Simulation summary

A (11-20) slab of MgPbSSe (space group No. 187) (5.9 Å film) was studied in DFT-r2SCAN, where its electron affinity equals 4.22 eV.
Ni2Ag2In5Bi (space group P3m1) was studied in HISS, where its computed energy band gap equals 0.00 eV.
Within PET-OMat-S (machine-learned potential), the point defect Sb_Se (site 4 of 5) in Zr2Pt3Se10 (space group No. 164) (1 in 30) (remark: doubtful: it includes the strain energy of another functional's geometry) is found to have a substitution energy of 2.31 eV.
Within rMS-RPBEl, a (010) slab of Ga2Al2AsSb3 (space group No. 8) (6.4 Å film) is found to have a computed energy band gap of 0.18 eV.
Within DFT-HSE06, ordered PbSe0.5Te0.5 (space group No. 160) is found to have a lattice parameter a of 4.380 angstrom, a lattice parameter c of 24.11 angstrom, a density ρ of 7.724 g/cc, a mean NN distance of 3.013 angstrom and a closest atom–atom distance of 2.938 angstrom.
Within MACE-MPA-0 (machine-learned potential), Cd2Hg2SeTe3 (space group No. 115) is found to have a Voigt–Reuss–Hill shear modulus of 13.23 GPa, a modulus of elasticity (Hill average) of 35.29 GPa, a stiffness matrix element C11 of 57.81 GPa, a stiffness matrix element C12 of 18.40 GPa, a stiffness matrix element C13 of 30.06 GPa and a stiffness matrix element C33 of 44.88 GPa.
NbCu4 (space group No. 87) was studied in DFT-r2SCAN, where its lattice parameter a equals 5.683 angstrom, its lattice parameter c equals 3.973 angstrom, its density ρ equals 8.985 g/cc, its mean NN distance equals 2.474 angstrom and its average distance from Nb to its 12 nearest neighbors equals 2.653 angstrom.
Within DFT (LDA), the neutral point defect v_Sb (4-fold site) in Sr2MgPd4Sb3 (space group No. 115) (30-atom cell) (remark: doubtful: the cell's symmetry or starting geometry may have kept it from a lower structure) is found to have an electronic DOS in a window of about ±0.4 eV centered on the Fermi energy of 0.512 states/eV per atom.
Within HSE12s, As2PTe3 (space group No. 8) is found to have a computed energy band gap of 0.00 eV.
Ti3Ir2NiInAl2 (space group Amm2) was studied in DFT-r2SCAN, where its lattice parameter a equals 3.045 angstrom, its unit-cell edge length b equals 12.51 angstrom and its lattice parameter c equals 7.229 angstrom.
Rh substituting for W in WP2 (space group Cmc21) (1 in 12) was studied in DFT-HSE06, where its electronic DOS in a window of about ±0.4 eV centered on the Fermi energy equals 0.106 states/eV per atom.
Al substituting for Ge in a sheet of GeS (1 in 16) was studied in HISS (remark: doubtful), where its ionization potential equals 5.32 eV.
Within DFT-r2SCAN, a (100) slab of SrIn2Bi (space group No. 59) (9.7 Å film) is found to have a work function Φ of 3.53 eV.
The neutral point defect He_i in AlSb (space group No. 136) (32-atom cell) was studied in DFT-r2SCAN, where its maximum host-atom displacement equals 0.193 angstrom.
Within SevenNet-0 (machine-learned potential), TiIrO4 (space group No. 109) is found to have a stiffness matrix element C44 of 65.07 GPa, a Poisson's ratio (Voigt–Reuss–Hill average) of 0.373, a longitudinal wave velocity of the polycrystalline aggregate of 6.268 km/s, a speed of sound (shear waves, polycrystal) of 2.821 km/s and an elastic-constant Debye temperature T_D of 425.9 K.
The neutral point defect v_Se (next to 4 Sc) in MgYSc4Se8 (space group No. 160) (28-atom cell, from the pure elements) was studied in DFT (LDA) (remark: doubtful: it includes the strain energy of another functional's geometry), where its formation enthalpy equals 4.76 eV.
HfZrIr4Zn2 (space group No. 119) was studied in TM (remark: doubtful: it includes the strain energy of another functional's geometry), where its ΔH_f equals -0.60 eV/atom.
Within DFT-r2SCAN, the neutral point defect Li_Ta in LiBa4Ta3O12 (space group No. 229) (40-atom cell, from the pure elements) (remark: doubtful) is found to have a formation enthalpy of 12.18 eV.
The (010) surface of Si (space group P21/m) (9.6 Å film, hydrogen-capped) was studied in DFT-PBEsol, where its surface energy referenced to the bulk and molecular H2 equals 0.134 J m-2.
Within MACE-MPA-0 (machine-learned potential), Nb8Mo6FeNi (space group Fmmm) is found to have a speed of sound (shear waves, polycrystal) of 2.900 km/s and an elastic-constant Debye temperature T_D of 381.9 K.
B2 ScAl (space group No. 221) was studied in MN15-L, where its electronic DOS in a window of about ±0.4 eV centered on the Fermi energy equals 0.382 states/eV per atom.
NaLi5O6 (space group No. 155) was studied in DFT-PBEsol, where its directionally averaged hole effective mass (harmonic mean) equals 2.004 m0 and its highest phonon frequency at q = 0 for the cell used in the calculation equals 814.4 cm⁻¹.
Within N12, HfNb3CN2 (space group No. 5) is found to have an electronic DOS in a window of about ±0.4 eV centered on the Fermi energy of 0.419 states/eV per atom.
Within DFT (LDA), the (10-10) surface of SrMgPd2 (space group R-3m) (7.8 Å film) is found to have a work function Φ of 2.87 eV.
A neutral O vacancy (5-fold site) in LaNiO3 (space group Imma) (40-atom cell) was studied in HISS, where its M_tot per cell equals 8 μB and its largest atomic spin magnetic moment equals 1.568 μB.
Within DFT-PBEsol, a film with its surfaces parallel to the (100) planes of RhPdAs (about 8 Å thick (on the ordered crystal's own axes), with Ir for the outermost Rh) is found to have an electronic DOS in a window of about ±0.2 eV centered on the Fermi energy of 0.561 states/eV per atom.
Hf4Se5S3 (space group Pm) was studied in r²SCAN+D3(BJ), where its density ρ equals 6.806 g/cc, its mean NN distance equals 2.592 angstrom, its lattice parameter a equals 6.411 angstrom, its unit-cell edge length b equals 3.711 angstrom, its lattice parameter c equals 12.56 angstrom and its cell angle beta (conventional cell) equals 100.3 degrees.
A (11-20) slab of In3PSb2 (space group No. 164) (6.0 Å film) was studied in DFT-r2SCAN, where its work function Φ equals 4.24 eV.
Er substituting for In in InGaZnO4 (space group R3m) (1 in 4) was studied in r²SCAN0, where its computed HOMO-LUMO gap equals 4.329 eV, its M_tot per cell equals 3 μB and its largest atomic spin magnetic moment equals 2.943 μB.
Mg6FePd5In2 (space group C2/m) (far pair) was studied in SOGGA, where its electronic DOS in a window of about ±0.4 eV centered on the Fermi energy equals 0.529 states/eV per atom, its degree of spin polarisation around E_F equals -33.44 %, its M_tot per cell equals 3.343 μB and its largest atomic spin magnetic moment equals 2.167 μB.
The neutral point defect v_Se in Sn2Ge2SeTe3 (space group No. 160) (32-atom cell) was studied in DFT-r2SCAN, where its average outward breathing displacement of the defect's nearest neighbours equals -0.095 angstrom and its maximum host-atom displacement equals 0.328 angstrom.
Within DFT-HSE06, a neutral Sc interstitial in Sc2Se (space group P-3m1) (27-atom cell) (remark: doubtful: a label or description may not fit the structure that was computed) is found to have an electronic DOS in a window of about ±0.4 eV centered on the Fermi energy of 0.671 states/eV per atom.